* low quartz (silica), sulfur at the oxygen position next to gallium at the silicon position, charge 0, spin 1/2, about C1 symmetry, nucleus: O with 2 Si at 1.62 Å, 3.08 Å from the atom with the most spin: DFT-HSE06 ¹⁷O A-tensor eigenvalue of smallest magnitude -8.54 MHz, intermediate-magnitude principal value of the ¹⁷O hyperfine tensor -8.57 MHz, ¹⁷O A-tensor eigenvalue of largest magnitude -19.3 MHz, A_iso^core(¹⁷O) 2.61 MHz
* reaction Ni(CH2CHCH2)Cp(g) + 3 Al(CH3)3(g) → NiAl(s) + Al(CH3)2Cp(g) + Al(CH2CHCH2)(CH3)2(g) + 5 CH3(g): ωB97M(2) with measured sublimation enthalpies and rev-vdW-DF2's formation energy of the solid (remark: the same calculation in ωB97M-V missed its lab check) ΔH_rxn(298 K) 8.05 eV
* amorphous oxide of In and Zn in the atomic ratio 5:1, O atom (neighbours In at 2.15 Å (which has 5 O), In at 2.17 Å (6 O), In at 2.18 Å (5 O), Zn at 2.24 Å (5 O)), defect-free, quenched sample 1, 1 eV broadening, energy scale calibrated to ZnO's measured peak: r²SCAN with half a core hole (remark: not checked against measurements; a learned potential made the glass) maximum cross-section σ_max of the 1st of 3 O K-edge absorption peaks 1.02 Mb, O K-edge XAS peak cross-section (peak 2 of 3) 1.01 Mb, O K-edge XANES intensity at the top of peak 3 of 3 (as a cross section) 0.74 Mb
* gaseous H3PO3, name: phosphonic acid: binary-encounter-Bethe (BEB) theory on G0W0 levels//ωB97X-D3(BJ) (remark: this method missed its lab check) maximum total electron ionization cross section σ_max 8.44 Å²
* a-InGaZnO₄ at a low density of 5.24 g/cm³, Zn atom (bonded to 5 O; 3.66 Å from the defect) at an O vacancy with one H 2.8 Å away (charge -1; as H on metal; the missing O was bonded to 2 Ga and 2 Zn; the metals nearest to the vacant site are Ga at 1.5 Å, Ga at 1.6 Å, Zn at 2.5 Å, Zn at 2.8 Å and Ga at 3.6 Å): DFT-r2SCAN (remark: not checked against measurements; a learned potential made the glass; metals trap two of the electrons, and in HSE06 such forms are almost never as stable as charge +1; without the cell's charged background, about 0.2 eV higher per unit of positive charge; with the core hole its sign may differ) Zn 1s binding energy shift in the initial-state approximation, relative to the Zn mean in the pristine film -0.50 eV, initial-state ΔBE(Zn 1s) vs. the same atom without the defect -0.17 eV
* gallium nitride, sulfur at the nitrogen position next to manganese at the gallium position, charge +1, spin 2, about Cs symmetry, nucleus: N with 4 Ga at 1.96 to 1.98 Å, 2.75 Å from the atom with the most spin: DFT-HSE06 ¹⁴N isotropic hyperfine coupling constant 3.16 MHz, axial part b of the ¹⁴N hyperfine interaction (A∥ = a_iso + 2b) 0.51 MHz, CQ(¹⁴N) 0.23 MHz, quadrupole asymmetry parameter 0.85, net spin within the atom's Voronoi cell 0.024 electrons, spin-up minus spin-down s occupation in the atom's PAW sphere 0.004 electrons
* amorphous oxide with a metal composition of In:Ga:Zn = 1:4:1, O atom (bonded to 3 Ga at 1.84 to 1.89 Å), defect-free, quenched sample 3: DFT-r2SCAN (remark: such values missed their lab check; a learned potential made the glass) electric quadrupole coupling constant C_Q of the O-17 nucleus 5.79 MHz, η (EFG) 0.04
* SnS2 [P-3m1], 1T polytype, in tension along [10-10], other stresses relaxed: r²SCAN+rVV10 transverse strain ε_[-12-10] under an applied tensile strain of 1% -0.2 %, transverse strain ε_[-12-10] under an applied tensile strain of 2.5% -0.5 %, transverse strain ε_[-12-10] under an applied tensile strain of 5% -0.9 %, transverse strain ε_[-12-10] under an applied tensile strain of 7.5% -1.3 %, transverse strain ε_[-12-10] under an applied tensile strain of 10% -1.5 %, transverse strain ε_[-12-10] under an applied tensile strain of 12.5% -1.7 %
* 4H-silicon carbide, vacant carbon site next to fluorine at the carbon position, on the hexagonal site of C and the quasi-cubic site of C, net spin 0 μB at charge +1 and 1 μB at charge 0, in a metastable form at charge 0: DFT-r2SCAN (remark: it has rearranged away from the named sites; from an extrapolated curve; such barriers missed their lab check, and real ones can be far lower) Eb,n (classical, CC diagram, q = +1 before capture) 0.04 eV
* α-tellurium dioxide [P4₁2₁2], zinc interstitial: r²SCAN with HSE06 band edges (remark: a lower state may be missing; the host's gap may be too narrow; the carriers probably lie mostly on the host's atoms) (2-/0) thermodynamic transition level above the valence band edge 3.03 eV, (2-/0) thermodynamic transition level below the conduction band edge 1.14 eV
* Al_6/RuAl(110) (clean surface), lowest form found, unreacted with the surface: r²SCAN+rVV10 (remark: this method missed its lab check; a larger cell may hold a lower, longer shape; the program warned about an electronic state; the slab's magnetism may be an artefact) binding energy per atom relative to isolated adatoms (positive = bound) 0.03 eV, reaction energy for cluster(N) → cluster(N−1) + isolated adatom, all adsorbed 0.09 eV, energy per atom above the bulk-metal reference -0.83 eV, energy released per atom on forming the adsorbed cluster from free gas-phase atoms (positive if exothermic) 4.56 eV, splitting energy into 4-atom + 2-atom adsorbed clusters 0.23 eV, splitting energy into 3-atom + 3-atom adsorbed clusters -0.08 eV
* substitutional Y on the Pd site in amorphous Pd₈₀Si₂₀, mean over sites: RPBE on r²SCAN geometries (remark: not checked against measurements; a learned potential made the glass; only 1 site gave a value; sites were chosen for an easy hop of the host's atom) binding energy to a neighboring Pd vacancy (positive = attractive) 0.54 eV
* amorphous oxide of In and Ga in the atomic ratio 2:1, In atom (neighbours O at 2.12, 2.18, 2.19, 2.24 and 2.37 Å; H at 1.79 Å; nearest metal In at 3.20 Å; 1.79 Å from the defect) at an O vacancy holding one H (charge -1; as H on metal; the missing O was bonded to 2 In and 1 Ga; nearest metals Ga at 1.6 Å, In at 1.9 Å, In at 2.4 Å, In at 3.1 Å and Ga at 3.1 Å): DFT-r2SCAN (remark: not checked against measurements; a learned potential made the glass; metals trap two of the electrons, and in HSE06 such forms are almost never as stable as charge +1; without the cell's charged background, about 0.2 eV higher per unit of positive charge; with the core hole its sign may differ) In 1s binding energy shift in the initial-state approximation, relative to the In mean in the pristine film 0.14 eV, initial-state ΔBE(In 1s) vs. the same atom without the defect 0.22 eV
* a-ZrSiO₄, reaction Zr-O + NH3 → Zr-NH2 + H-O of one molecule with one Zr-O bond, at one 1.99 Å bond picked as typical, with the attacked Zr bonded to 6 O, and the leaving O to 3 Zr at angles of 107° and 119° to the bond: rev-vdW-DF2 on r²SCAN+rVV10 geometries (remark: the same calculation in r2SCAN+rVV10 missed its lab check on reaction energies; a learned potential made the glass; other bonds change too; the search is unsure in glasses with a metal; the attacked bond doesn't fully break) energy of reaction from the separated gas molecule and glass, negative when energetically favored 1.25 eV
* AlN(0001), with three F for every four top Al atoms, surface Al atom (bonded to 3 N and F; 1.8 Å below the adsorbate-free surface's top heavy atom; one of 2 alike) beside intact adsorbed MeOH, coverage 1.00 per nm²: r²SCAN on r²SCAN+rVV10 geometries (remark: the slab has an unscreened polarization field; a bond of the surface opens) Al Bader charge (ground state) 2.42 e, Bader charge on core-ionised Al, counting the hole's positive charge 2.65 e
* tetragonal (P42/nmc) Hf0.5Zr0.5O2 with Ba on 6.25% of the cation sites and compensating vacancies on 3.12% of the O sites, clamped to the polar phase's (111) plane at -2% biaxial strain, in its own lowest orientation, one quasi-random Hf15Zr15Ba2O62 cell: DFT (LDA) (remark: the same calculation in r2SCAN+rVV10 missed its lab check; the tetragonal cell is distorted, and is tetragonal only on average) ΔE relative to the polar Pca2_1 film -32.4 meV per formula unit
* single Hf adatom at a close-packed step on vicinal V(110): transition-state theory on PBEsol (remark: the same calculation in r2SCAN+rVV10 missed its lab check on barriers; the prefactor is assumed, and may be tenfold off) single-path rate of adatom descent at the step via atomic exchange at 25 °C 1.5e+07 s⁻¹, single-path rate of adatom descent at the step via atomic exchange at 100 °C 1.5e+08 s⁻¹, single-path rate of adatom descent at the step via atomic exchange at 250 °C 2.1e+09 s⁻¹, single-path rate of adatom descent at the step via atomic exchange at 400 °C 8.7e+09 s⁻¹
* clean monoclinic ZrO₂(-111) slab, surface Zr atom (bonded to 6 O, and to N of the adsorbate; 1.4 Å below the adsorbate-free surface's top heavy atom; one of 2 alike) beside intact adsorbed N2H4, coverage 0.75 per nm²: r²SCAN+rVV10 minimum bond distance r_min(Zr–O) 2.06 Å, largest bond length d(Zr–O) 2.17 Å, d(Zr–N_ads) 2.53 Å
* amorphous oxide with a metal composition of In:Ga:Zn = 3:1:2, Zn atom (bonded to 6 O; 3.58 Å from the defect) at an O vacancy (charge 0; the missing O was bonded to 1 In and 2 Zn; nearest metals Zn at 1.7 Å, Zn at 1.8 Å, In at 1.8 Å, In at 3.2 Å and Ga at 3.5 Å): LAK on r²SCAN geometries (remark: such values missed their lab check; a learned potential made the glass) nuclear quadrupole coupling constant C_Q of ⁶⁷Zn 12.4 MHz
* reaction Rh(CH2CHCHCH2)(Cp)* + O* → Rh(CH2CHCHCH2)* + cyclo[CH(O)CHCHCHCH]* on Rh(100): r²SCAN+rVV10//rev-vdW-DF2 (remark: the same calculation in rev-vdW-DF2 missed its lab check; an adsorbate's ring lies on the surface, and has nearly left its metal; only an estimate, as no saddle converged) activation barrier with respect to the separately adsorbed reactants 1.79 eV
* H/Ge(111) at a coverage of one H on every top-layer Ge atom, etch step (*Ge)Ge(OH)3 + H2O(g) → *GeH + Ge(OH)4(g) (H2O breaking the last Ge-Ge back bond; once the site has reacted with 2 H2O), 1.25 nm² cell: RPBE//r²SCAN+rVV10 (remark: r2SCAN+rVV10 missed its lab check on barriers) forward barrier from the adsorbed state 1.51 eV, energy of the transition state with respect to the infinitely separated reactants 1.32 eV
* decomposition of SiCl₄* to SiCl₃* + Cl* over silicon-terminated tetragonal WSi₂(112) with preadsorbed nitrogen (7.2 atoms/nm²), 1.24 nm² cell: harmonic transition-state theory on RPBE//rev-vdW-DF2 (remark: the surface itself rearranges; the barrier may be too high, as the path starts above the reactants' lowest state; the saddle has no imaginary mode on a rigid slab; the layer rearranges into a higher form than its reference, and a lower one may exist; the reactant is unbound in this method, so this means little) log10(kf/s⁻¹) at 200 °C -5.4, log10(kf/s⁻¹) at 300 °C -2.3, log10(kf/s⁻¹) at 400 °C -0.1
* amorphous In-Ga-Zn oxide (In:Ga:Zn = 1:1:4), Ga atom (bonded to 4 O; 3.30 Å from the defect) at interstitial H (charge +1; as a hydroxyl; nearest metals Zn at 2.4 Å, Zn at 2.4 Å, Zn at 2.4 Å, Zn at 2.6 Å and In at 2.7 Å): HSE06 on r²SCAN geometries (remark: such values missed their lab check; a learned potential made the glass; includes a lasting rearrangement of the glass) gallium-71 quadrupolar coupling C_Q 16.3 MHz
* tungsten disulfide, W knock-on, 2H polytype, bonded to 6 S, 150-atom cell at 0 K, at r2SCAN+rVV10's lattice, kicked about 3° off the line of one of its bonds, away from that neighbour, 42° from pointing at a bonded neighbour, 47° from the c axis, on a line that passes 1.3 Å from the S atom 3.8 Å ahead, one trajectory after a recoil of 20.6 eV: RPBE on r²SCAN geometries (remark: not checked against measurements) stored energy E_stored of the displacement damage after structural relaxation 9.40 eV